compound & symmetry & theory & remark & result & measured \\
\hline
MoP & P63/mmc & DFT (PBE) & - & density 7.231 g/cm3; mean nearest-neighbour distance 2.465 Å; length of lattice vector a 3.233 Å; c-axis length 6.441 Å; mean distance d_avg of the 6 nearest atoms from the P site 2.465 Å & MoP (hexagonal, P-6m2): density = 7.34 g/cm³ (298 K) \\
TiSi3O8 & C2/m & DFT (LDA) & doubtful & conduction-band effective mass 2.30 m0 & - \\